Relaxed structures from a DFT study of these cases:
- MoOCl4 adsorbed on bare TiC(100)
- the reaction MoOCl4 → MoOCl3* + Cl* on bare TiC(100)
- the reaction MoOCl4 → MoCl4* + O* on bare TiC(100)

They can include metastable forms and reference structures, such as a clean host or a free molecule. Learned potentials proposed many of the starting structures, and made any amorphous part.

A slab (C52Cl4MoOTi52), relaxed in r2SCAN+rVV10 with the first 52 atoms held:
110
Lattice="11.0156 0 0 0 11.0156 0 0 0 25" pbc="T T F"
C 0 0 6
Ti 2.118 0.424 6
C 4.237 0.847 6
Ti 6.355 1.271 6
C 8.474 1.695 6
Ti 10.592 2.118 6
C 1.695 2.542 6
Ti 3.813 2.966 6
C 5.932 3.389 6
Ti 8.05 3.813 6
C 10.168 4.237 6
Ti 1.271 4.66 6
C 3.389 5.084 6
Ti 5.508 5.508 6
C 7.626 5.932 6
Ti 9.745 6.355 6
C 0.847 6.779 6
Ti 2.966 7.203 6
C 5.084 7.626 6
Ti 7.203 8.05 6
C 9.321 8.474 6
Ti 0.424 8.897 6
C 2.542 9.321 6
Ti 4.66 9.745 6
C 6.779 10.168 6
Ti 8.897 10.592 6
Ti 0 0 8.16
C 2.118 0.424 8.16
Ti 4.237 0.847 8.16
C 6.355 1.271 8.16
Ti 8.474 1.695 8.16
C 10.592 2.118 8.16
Ti 1.695 2.542 8.16
C 3.813 2.966 8.16
Ti 5.932 3.389 8.16
C 8.05 3.813 8.16
Ti 10.168 4.237 8.16
C 1.271 4.66 8.16
Ti 3.389 5.084 8.16
C 5.508 5.508 8.16
Ti 7.626 5.932 8.16
C 9.745 6.355 8.16
Ti 0.847 6.779 8.16
C 2.966 7.203 8.16
Ti 5.084 7.626 8.16
C 7.203 8.05 8.16
Ti 9.321 8.474 8.16
C 0.424 8.897 8.16
Ti 2.542 9.321 8.16
C 4.66 9.745 8.16
Ti 6.779 10.168 8.16
C 8.897 10.592 8.16
Ti 2.11 0.423 10.295
C 4.235 0.846 10.31
Ti 6.371 1.262 10.323
C 8.476 1.685 10.335
Ti 10.576 2.104 10.323
C 1.697 2.543 10.309
Ti 3.811 2.966 10.288
C 5.932 3.39 10.311
Ti 8.051 3.804 10.301
C 10.166 4.238 10.313
Ti 1.271 4.662 10.288
C 3.39 5.084 10.309
Ti 5.508 5.505 10.287
C 7.629 5.929 10.31
Ti 9.745 6.356 10.295
C 0.847 6.775 10.31
Ti 2.97 7.201 10.288
C 5.083 7.625 10.309
Ti 7.217 8.064 10.325
C 9.318 8.487 10.336
Ti 0.408 8.907 10.326
C 2.544 9.321 10.311
Ti 4.667 9.746 10.296
C 6.789 10.171 10.337
Ti 8.896 10.598 10.348
C 11.005 11.015 10.337
Ti 4.223 0.86 12.384
Ti 1.699 2.559 12.384
Ti 5.916 3.394 12.389
Ti 10.18 4.244 12.391
Ti 3.391 5.084 12.392
Ti 7.617 5.919 12.387
Ti 0.864 6.773 12.388
Ti 5.082 7.608 12.386
Ti 2.555 9.307 12.385
Ti 0.071 0.018 12.511
C 2.14 0.433 12.47
C 6.319 1.292 12.468
C 10.623 2.149 12.469
C 3.813 2.971 12.483
C 8.043 3.836 12.47
C 1.278 4.659 12.483
C 5.5 5.501 12.483
C 9.751 6.333 12.486
C 2.968 7.191 12.484
C 7.173 8.001 12.463
Ti 9.34 8.391 12.519
C 0.465 8.857 12.462
C 4.639 9.735 12.47
Ti 6.706 10.158 12.51
Ti 8.456 1.77 12.558
C 8.894 10.609 12.685
O 9.289 8.6 14.581
Mo 8.955 10.297 14.723
Cl 8.458 1.825 14.977
Cl 6.59 10.064 14.965
Cl 0.218 10.974 14.964
Cl 8.938 10.389 17.089

A slab (C52Cl4MoOTi52), relaxed in r2SCAN+rVV10 with the first 52 atoms held:
110
Lattice="11.0156 0 0 0 11.0156 0 0 0 25" pbc="T T F"
C 0 0 6
Ti 2.118 0.424 6
C 4.237 0.847 6
Ti 6.355 1.271 6
C 8.474 1.695 6
Ti 10.592 2.118 6
C 1.695 2.542 6
Ti 3.813 2.966 6
C 5.932 3.389 6
Ti 8.05 3.813 6
C 10.168 4.237 6
Ti 1.271 4.66 6
C 3.389 5.084 6
Ti 5.508 5.508 6
C 7.626 5.932 6
Ti 9.745 6.355 6
C 0.847 6.779 6
Ti 2.966 7.203 6
C 5.084 7.626 6
Ti 7.203 8.05 6
C 9.321 8.474 6
Ti 0.424 8.897 6
C 2.542 9.321 6
Ti 4.66 9.745 6
C 6.779 10.168 6
Ti 8.897 10.592 6
Ti 0 0 8.16
C 2.118 0.424 8.16
Ti 4.237 0.847 8.16
C 6.355 1.271 8.16
Ti 8.474 1.695 8.16
C 10.592 2.118 8.16
Ti 1.695 2.542 8.16
C 3.813 2.966 8.16
Ti 5.932 3.389 8.16
C 8.05 3.813 8.16
Ti 10.168 4.237 8.16
C 1.271 4.66 8.16
Ti 3.389 5.084 8.16
C 5.508 5.508 8.16
Ti 7.626 5.932 8.16
C 9.745 6.355 8.16
Ti 0.847 6.779 8.16
C 2.966 7.203 8.16
Ti 5.084 7.626 8.16
C 7.203 8.05 8.16
Ti 9.321 8.474 8.16
C 0.424 8.897 8.16
Ti 2.542 9.321 8.16
C 4.66 9.745 8.16
Ti 6.779 10.168 8.16
C 8.897 10.592 8.16
Ti 2.108 0.409 10.318
C 4.238 0.847 10.313
Ti 6.354 1.271 10.291
C 8.474 1.696 10.312
Ti 10.593 2.111 10.301
C 1.694 2.542 10.311
Ti 3.813 2.967 10.291
C 5.932 3.39 10.312
Ti 8.05 3.812 10.291
C 10.169 4.237 10.311
Ti 1.27 4.668 10.301
C 3.389 5.083 10.312
Ti 5.509 5.508 10.291
C 7.625 5.932 10.312
Ti 9.755 6.37 10.318
C 0.845 6.788 10.331
Ti 2.951 7.213 10.318
C 5.084 7.627 10.311
Ti 7.21 8.052 10.301
C 9.33 8.476 10.332
Ti 0.424 8.897 10.344
C 2.533 9.318 10.331
Ti 4.653 9.743 10.301
C 6.779 10.167 10.311
Ti 8.912 10.581 10.318
C 0.002 11.006 10.332
Ti 4.239 0.855 12.391
Ti 8.466 1.697 12.39
Ti 1.7 2.549 12.387
Ti 5.932 3.39 12.394
Ti 10.163 4.23 12.387
Ti 3.397 5.082 12.391
Ti 7.624 5.924 12.39
Ti 5.091 7.621 12.388
Ti 6.773 10.173 12.387
Ti 11.01 0.029 12.502
C 2.137 0.448 12.47
C 6.354 1.276 12.489
C 10.585 2.14 12.473
C 3.818 2.967 12.488
C 8.044 3.812 12.488
C 1.277 4.639 12.472
C 5.509 5.502 12.489
C 9.725 6.331 12.47
Ti 0.853 6.75 12.502
C 2.99 7.183 12.47
C 7.181 8.044 12.473
Ti 9.292 8.468 12.502
Ti 2.571 9.326 12.502
C 4.682 9.751 12.472
C 8.873 10.611 12.47
C 0.424 8.897 12.635
Cl 10.977 0.215 15.031
Cl 0.885 6.564 15.031
Cl 9.107 8.435 15.031
Cl 2.758 9.359 15.031
Mo 0.425 8.898 15.288
O 0.425 8.897 16.942

A slab (C52Cl4MoOTi52), relaxed in r2SCAN+rVV10 with the first 52 atoms held:
110
Lattice="11.0156 0 0 0 11.0156 0 0 0 25" pbc="T T F"
C 0 0 6
Ti 2.118 0.424 6
C 4.237 0.847 6
Ti 6.355 1.271 6
C 8.474 1.695 6
Ti 10.592 2.118 6
C 1.695 2.542 6
Ti 3.813 2.966 6
C 5.932 3.389 6
Ti 8.05 3.813 6
C 10.168 4.237 6
Ti 1.271 4.66 6
C 3.389 5.084 6
Ti 5.508 5.508 6
C 7.626 5.932 6
Ti 9.745 6.355 6
C 0.847 6.779 6
Ti 2.966 7.203 6
C 5.084 7.626 6
Ti 7.203 8.05 6
C 9.321 8.474 6
Ti 0.424 8.897 6
C 2.542 9.321 6
Ti 4.66 9.745 6
C 6.779 10.168 6
Ti 8.897 10.592 6
Ti 0 0 8.16
C 2.118 0.424 8.16
Ti 4.237 0.847 8.16
C 6.355 1.271 8.16
Ti 8.474 1.695 8.16
C 10.592 2.118 8.16
Ti 1.695 2.542 8.16
C 3.813 2.966 8.16
Ti 5.932 3.389 8.16
C 8.05 3.813 8.16
Ti 10.168 4.237 8.16
C 1.271 4.66 8.16
Ti 3.389 5.084 8.16
C 5.508 5.508 8.16
Ti 7.626 5.932 8.16
C 9.745 6.355 8.16
Ti 0.847 6.779 8.16
C 2.966 7.203 8.16
Ti 5.084 7.626 8.16
C 7.203 8.05 8.16
Ti 9.321 8.474 8.16
C 0.424 8.897 8.16
Ti 2.542 9.321 8.16
C 4.66 9.745 8.16
Ti 6.779 10.168 8.16
C 8.897 10.592 8.16
Ti 2.119 0.432 10.311
C 4.244 0.847 10.313
Ti 6.354 1.273 10.289
Ti 10.592 2.119 10.318
C 1.686 2.543 10.344
Ti 3.81 2.968 10.283
C 5.92 3.391 10.306
Ti 8.057 3.817 10.31
C 10.171 4.23 10.346
Ti 1.262 4.65 10.317
C 3.39 5.086 10.306
Ti 5.497 5.507 10.274
C 7.625 5.928 10.303
Ti 9.746 6.36 10.288
C 0.845 6.786 10.313
Ti 2.971 7.205 10.28
C 5.079 7.624 10.3
Ti 7.202 8.051 10.301
C 9.33 8.468 10.32
Ti 0.429 8.893 10.291
C 2.55 9.315 10.308
Ti 4.669 9.743 10.282
C 6.773 10.171 10.317
C -0.001 0.01 10.365
C 8.483 1.695 10.363
Ti 8.895 10.586 10.363
Ti 4.251 0.837 12.383
Ti 5.899 3.418 12.376
Ti 3.391 5.107 12.379
Ti 7.588 5.936 12.371
Ti 0.877 6.788 12.384
Ti 5.082 7.611 12.379
C 7.145 7.969 12.429
Ti 9.317 8.425 12.425
Ti 2.587 9.301 12.379
Ti 6.735 10.144 12.421
C 2.168 0.389 12.46
C 6.328 1.274 12.485
Ti 8.338 1.78 12.491
Ti 1.809 2.577 12.49
C 3.822 2.971 12.479
C 7.997 3.838 12.459
Ti 10.153 4.362 12.493
C 1.303 4.708 12.464
C 5.495 5.504 12.482
C 9.739 6.371 12.48
C 2.971 7.197 12.48
C 0.447 8.877 12.487
C 4.667 9.735 12.489
C 8.891 10.586 12.536
Ti 0.131 10.918 12.491
C 10.599 2.131 12.685
O 8.44 9.907 13.61
Mo 10.599 2.126 14.542
Cl 8.328 1.669 15.024
Cl 1.849 2.571 15.048
Cl 0.034 10.87 15.027
Cl 10.137 4.386 15.05

A slab (C52Cl4MoOTi52), relaxed in r2SCAN+rVV10 with the first 52 atoms held:
110
Lattice="11.0156 0 0 0 11.0156 0 0 0 25" pbc="T T F"
C 0 0 6
Ti 2.118 0.424 6
C 4.237 0.847 6
Ti 6.355 1.271 6
C 8.474 1.695 6
Ti 10.592 2.118 6
C 1.695 2.542 6
Ti 3.813 2.966 6
C 5.932 3.389 6
Ti 8.05 3.813 6
C 10.168 4.237 6
Ti 1.271 4.66 6
C 3.389 5.084 6
Ti 5.508 5.508 6
C 7.626 5.932 6
Ti 9.745 6.355 6
C 0.847 6.779 6
Ti 2.966 7.203 6
C 5.084 7.626 6
Ti 7.203 8.05 6
C 9.321 8.474 6
Ti 0.424 8.897 6
C 2.542 9.321 6
Ti 4.66 9.745 6
C 6.779 10.168 6
Ti 8.897 10.592 6
Ti 0 0 8.16
C 2.118 0.424 8.16
Ti 4.237 0.847 8.16
C 6.355 1.271 8.16
Ti 8.474 1.695 8.16
C 10.592 2.118 8.16
Ti 1.695 2.542 8.16
C 3.813 2.966 8.16
Ti 5.932 3.389 8.16
C 8.05 3.813 8.16
Ti 10.168 4.237 8.16
C 1.271 4.66 8.16
Ti 3.389 5.084 8.16
C 5.508 5.508 8.16
Ti 7.626 5.932 8.16
C 9.745 6.355 8.16
Ti 0.847 6.779 8.16
C 2.966 7.203 8.16
Ti 5.084 7.626 8.16
C 7.203 8.05 8.16
Ti 9.321 8.474 8.16
C 0.424 8.897 8.16
Ti 2.542 9.321 8.16
C 4.66 9.745 8.16
Ti 6.779 10.168 8.16
C 8.897 10.592 8.16
C 11.013 0.001 10.304
Ti 2.116 0.431 10.276
C 4.241 0.843 10.31
Ti 6.357 1.271 10.283
C 8.476 1.692 10.306
Ti 10.591 2.114 10.276
C 1.692 2.534 10.306
Ti 3.819 2.985 10.326
C 5.929 3.402 10.346
Ti 8.039 3.821 10.317
C 10.173 4.237 10.307
Ti 1.267 4.661 10.298
Ti 5.51 5.505 10.314
C 7.617 5.93 10.347
Ti 9.746 6.356 10.284
C 0.839 6.779 10.308
Ti 7.205 8.04 10.311
C 9.324 8.475 10.311
Ti 0.421 8.901 10.285
C 2.543 9.326 10.328
Ti 4.665 9.751 10.293
C 6.781 10.178 10.308
Ti 8.899 10.598 10.279
C 3.402 5.079 10.363
Ti 2.965 7.182 10.364
C 5.089 7.615 10.369
Ti 11.004 0.002 12.382
Ti 4.229 0.848 12.383
Ti 8.498 1.689 12.378
Ti 1.674 2.51 12.378
Ti 10.171 4.203 12.374
Ti 0.787 6.794 12.409
Ti 9.331 8.507 12.38
Ti 2.514 9.403 12.382
Ti 6.807 10.198 12.381
C 2.116 0.413 12.478
C 6.369 1.256 12.475
C 10.592 2.099 12.484
C 3.792 2.908 12.47
Ti 5.967 3.27 12.488
C 8.103 3.782 12.454
C 1.237 4.586 12.456
Ti 7.753 5.945 12.496
C 9.759 6.359 12.482
C 2.976 7.244 12.496
Ti 5.169 7.763 12.5
C 7.234 8.101 12.471
C 0.407 8.914 12.478
C 4.673 9.768 12.487
C 8.907 10.596 12.482
Ti 3.248 5.004 12.551
C 5.509 5.489 12.727
O 2.404 6.796 13.616
Mo 5.558 5.429 14.577
Cl 6.167 3.183 15.025
Cl 4.969 7.682 15.045
Cl 7.795 6.016 15.057
Cl 3.406 4.7 15.192

A slab (C52Cl4MoOTi52, net moment 1.2 μB), relaxed in r2SCAN+rVV10 with the first 52 atoms held:
110
Lattice="11.0156 0 0 0 11.0156 0 0 0 25" pbc="T T F"
C 0 0 6
Ti 2.118 0.424 6
C 4.237 0.847 6
Ti 6.355 1.271 6
C 8.474 1.695 6
Ti 10.592 2.118 6
C 1.695 2.542 6
Ti 3.813 2.966 6
C 5.932 3.389 6
Ti 8.05 3.813 6
C 10.168 4.237 6
Ti 1.271 4.66 6
C 3.389 5.084 6
Ti 5.508 5.508 6
C 7.626 5.932 6
Ti 9.745 6.355 6
C 0.847 6.779 6
Ti 2.966 7.203 6
C 5.084 7.626 6
Ti 7.203 8.05 6
C 9.321 8.474 6
Ti 0.424 8.897 6
C 2.542 9.321 6
Ti 4.66 9.745 6
C 6.779 10.168 6
Ti 8.897 10.592 6
Ti 0 0 8.16
C 2.118 0.424 8.16
Ti 4.237 0.847 8.16
C 6.355 1.271 8.16
Ti 8.474 1.695 8.16
C 10.592 2.118 8.16
Ti 1.695 2.542 8.16
C 3.813 2.966 8.16
Ti 5.932 3.389 8.16
C 8.05 3.813 8.16
Ti 10.168 4.237 8.16
C 1.271 4.66 8.16
Ti 3.389 5.084 8.16
C 5.508 5.508 8.16
Ti 7.626 5.932 8.16
C 9.745 6.355 8.16
Ti 0.847 6.779 8.16
C 2.966 7.203 8.16
Ti 5.084 7.626 8.16
C 7.203 8.05 8.16
Ti 9.321 8.474 8.16
C 0.424 8.897 8.16
Ti 2.542 9.321 8.16
C 4.66 9.745 8.16
Ti 6.779 10.168 8.16
C 8.897 10.592 8.16
Ti 2.117 0.419 10.288
C 4.238 0.851 10.303
Ti 6.365 1.272 10.274
C 8.473 1.693 10.306
Ti 10.602 2.13 10.318
C 1.692 2.549 10.346
Ti 3.806 2.962 10.31
C 5.943 3.388 10.306
Ti 8.053 3.811 10.283
C 10.176 4.236 10.344
Ti 1.271 4.659 10.321
Ti 5.509 5.506 10.288
C 7.62 5.931 10.313
Ti 9.745 6.346 10.312
C 5.089 7.623 10.316
Ti 7.194 8.051 10.282
C 9.313 8.478 10.308
Ti 0.418 8.902 10.291
C 2.533 9.326 10.319
Ti 4.66 9.744 10.301
C 6.784 10.17 10.299
Ti 8.892 10.59 10.281
C 0.002 11.008 10.313
C 3.379 5.084 10.363
C 0.848 6.769 10.366
Ti 2.967 7.208 10.364
Ti 4.276 0.842 12.37
Ti 8.472 1.671 12.379
Ti 5.964 3.361 12.376
Ti 7.611 5.942 12.382
Ti 5.127 7.651 12.42
Ti 9.276 8.493 12.379
Ti 2.547 9.368 12.425
C 4.718 9.826 12.428
Ti 6.781 10.183 12.378
Ti 10.986 11.006 12.384
C 2.125 0.408 12.481
C 6.367 1.276 12.483
C 10.561 2.073 12.465
Ti 1.711 2.413 12.493
C 3.862 2.942 12.461
C 8.041 3.808 12.479
Ti 10.051 4.202 12.49
Ti 3.527 5.001 12.493
C 5.535 5.505 12.486
C 9.697 6.387 12.463
Ti 0.718 6.88 12.494
C 2.97 7.206 12.537
C 7.197 8.059 12.489
C 0.402 8.918 12.487
C 8.893 10.598 12.481
C 1.262 4.647 12.702
O 3.427 7.892 13.607
Mo 1.26 4.644 14.566
Cl 3.54 5.108 15.029
Cl 0.813 6.927 15.031
Cl 1.722 2.376 15.061
Cl 10.001 4.202 15.057
